First-principles data

Formula & System & Theory & Remark & Result \\
\hline
perovskite CaTiO3 & (001) film at +3% biaxial strain, space group Pmn21, pseudocubic axes a ≤ b & PBEsol on r²SCAN+rVV10 geometries & not checked against measurements & mean Born effective charge of Ca along a 2.50 e; mean Born effective charge of Ca along b 2.50 e; mean Born effective charge of Ca along c 2.40 e; mean Born effective charge of Ti along a 5.76 e; mean Born effective charge of Ti along b 5.76 e; mean Born effective charge of Ti along c 6.75 e \\
a-InGaZnO4 (cooling rate 3 K/ps) & Ga atom (bonded to 4 O; 3.18 Å from the defect) at an O vacancy holding one H (charge -1; as H on metal; the missing O was bonded to 1 In, 1 Ga and 2 Zn; nearest metals Ga at 1.7 Å, Zn at 1.9 Å, In at 2.4 Å, Zn at 2.5 Å and Ga at 3.5 Å) & HSE06 on r²SCAN geometries & such values missed their lab check; a learned potential made the glass; it may ionize in a larger cell; metals trap two of the electrons, and in HSE06 such forms are almost never as stable as charge +1 & quadrupole coupling C_Q of ⁷¹Ga 14.4 MHz \\
gas-phase reaction Al(Me-amd)3 + H2O → Al(OH)(Me-amd)2 + HMe-amd & Me-amd: N,N'-dimethylacetamidinato & PBE0-D3(BJ) & not checked against measurements & reaction enthalpy at 298 K 9.1 kJ/mol; reaction entropy at 298 K and 1 bar 38 J/(mol K) \\
β-Si3N4(0001) covered with NH2 (6.0 nm⁻²) and NH (6.0 nm⁻²) & recoil ejection of H from the surface, single recoil event of 5.363 eV, outermost H knocked outward at 0° to the surface normal, 1 H-N bond to the substrate, 1.50 nm² supercell at 0 K & r²SCAN molecular dynamics & - & rise of the H (at 1.82 fs) 0.53 Å; rise of the H (at 4.51 fs) 1.03 Å; rise of the H (at 8.9 fs) 1.51 Å; rise of the H (at 15.69 fs) 2.05 Å; rise of the H (at 23.26 fs) 2.57 Å \\